Mn$_{2}$AlCr$_{3}$Se$_{8}$ (#166) / r2SCAN / elastic shear modulus 30.6 GPa / modulus of elasticity in tension 80.6 GPa / negative ratio of transverse to axial strain 0.32 / density ρ 5.06 g cm⁻³ / bulk modulus of elasticity 74.1 GPa / universal anisotropic index 0.46
Ni$_{2}$InSeS$_{2}$ (#9) / r2SCAN / elastic shear modulus 23.7 GPa / modulus of elasticity in tension 63.4 GPa / negative ratio of transverse to axial strain 0.33 / density ρ 5.13 g cm⁻³ / bulk modulus of elasticity 62.6 GPa / universal anisotropic index 1.7